Calculated properties

molybdenum (Mo) (space group Im3̄m, cubic), F-H complex (off-center substitutional F at the Mo site, interstitial H), 108-site supercell, F–H distance 2.33 Å, 2 shared host neighbors, F coordinated by 5 Mo and H by 4 Mo / PBEsol on rescaled r2SCAN geometries (remark: not checked against measurements; may include binding to the vacancy beside F; the interaction reaches far, so further shells and periodic images may matter) / binding energy of the complex (positive if association is favoured) 0.262 eV
carbon (C) (space group Fd3̄m, cubic), Mg–Sn defect pair (Mg_{C}–Sn_{C}), charge -1, spin 1/2, about C1 symmetry, nucleus: Mg with 9 C at 1.82 to 2.07 Å and 1 Sn at 2.30 Å, part of the defect, 1.82 Å from the atom with the most spin / DD-PBE0 on HSE06 geometries (remark: the isotropic part lacks core polarization) / ²⁵Mg Fermi contact term a_iso 3.17 MHz / anisotropic ²⁵Mg hyperfine coupling constant b (A∥ = a + 2b) -0.31 MHz
the aqueous cleavage of the Si-Ge bond of Si(GeH3)(OH)2-GeH3 (a cluster model of SiGe) by OH⁻, 2 further explicit waters, etchant at 1 mol/L, associative path / ωB97M-V/C-PCM//B3LYP-D4 (remark: this method missed its lab check; in ωB97M-V/SMD it lies below a neighboring minimum, so is no barrier from that side) / Gibbs free energy of TS2 (Si–Ge bond cleavage) relative to the separated reactants at 25 °C -28.3 kJ mol⁻¹
ZrSi2 (space group Cmcm), Nb on Si's site, the lowest of the inequivalent sites, rich limits set by the pure elements or spontaneous vacancies, ignoring other compounds / optB86b-vdW on r2SCAN geometries (remark: not checked against measurements) / Nb impurity formation energy in the Zr-rich limit, referenced to bulk Nb 0.47 eV / Nb impurity formation energy in the Si-rich limit, referenced to bulk Nb 1.47 eV
buckled-dimer Si₀.₅Ge₀.₅(100)p(2×2) surface without adsorbates, C atom (bonded to 3 H and N; one of 2 alike) of intact adsorbed SiMe3(NMe2), surface coverage 0.82 nm⁻² / r2SCAN+rVV10 (remark: one random arrangement of the alloy) / d(C–H) 1.09 angstrom / d(C–N) 1.50 angstrom / z − z(top heavy atom of the adsorbate-free surface) 2.2 angstrom
SiO2 on Si(001) (model 3), Si dangling bond (backed by three Si, a centre of the Pb family) with added S near the interface, 0.9 Å into the Si from interface 1 / HSE06 hybrid DFT (remark: one site in one model; the site was built around H, so may be tight; a lower structure may be missing; the passivant also bonds to other atoms; its rebonding leaves an atom further out short of a bond; not checked against measurements) / passivation reaction energy (negative if exothermic) exchanging atoms with orthorhombic S8 (Fermi level at mid-gap of Si) -1.13 eV / passivation reaction energy (negative if exothermic) from H₂S, releasing H₂, Fermi level at mid-gap of Si -0.71 eV
reaction Cu(CH₃CH(CH₂)CH₃)* → Cu* + CH₃CH(CH₂)CH₃* on Al/Cu-terminated θ-CuAl₂(101) / rev-vdW-DF2 (remark: this method puts whole depositions too far uphill; a bond is so stretched that an adsorbate may be little more than its pieces) / reaction energy at infinite separation of the adsorbed species -0.25 eV
the reaction Pt(CH3)(CO)2* → Pt(CO)2* + CH3* on Pt(111) / rev-vdW-DF2 (remark: this method missed its lab check; a ligand is bound by another atom than usual; the barrier may be too low, as DFT didn't follow the whole path; an earlier saddle may be higher) / activation energy (E_a) relative to the adsorbed reactant state 0.49 eV